Calculated properties

| formula | symmetry | functional | remark | B/G | longitudinal sound velocity [km/s] | transverse sound velocity [km/s] | Debye-averaged speed of sound [km/s] | Debye temperature θD [K] | glass limit of κ_lat [W/mK] |
|---|---|---|---|---|---|---|---|---|---|
| SrMgGe3 | Cmcm, #63 | DFT-r2SCAN | metallic, and in good metals electrons carry most of the heat | 2.09 | 4.19 | 2.27 | 2.53 | 263 | 0.59 |
| Ba4RuCuZn2 | P-6m2, #187 | r2SCAN+rVV10 | metallic, and in good metals electrons carry most of the heat | 3.45 | 2.36 | 1.08 | 1.22 | 110 | 0.23 |
| FeNb4S8 | P63/mmc, #194 | DFT-r2SCAN | metallic, and in good metals electrons carry most of the heat | 1.41 | 5.72 | 3.46 | 3.82 | 433 | 1.0 |
| Zn2In2O5 | P63/mmc, #194 | DFT-r2SCAN | - | 3.29 | 5.86 | 2.73 | 3.07 | 390 | 1.1 |
| SrNi6As2 | P4/mmm, #123 | DFT-r2SCAN | metallic, and in good metals electrons carry most of the heat | 3.57 | 4.16 | 1.88 | 2.12 | 256 | 0.73 |
| Pr4N2Se3 | C2/c, #15 | DFT-r2SCAN | - | 2.04 | 4.29 | 2.34 | 2.61 | 266 | 0.59 |
| La5Fe2 | C2/c | DFT-r2SCAN | metallic, and in good metals electrons carry most of the heat | 2.35 | 2.69 | 1.40 | 1.57 | 151 | 0.32 |
| SrGeN2 | C2/c | DFT-r2SCAN | - | 1.70 | 6.32 | 3.63 | 4.03 | 497 | 1.3 |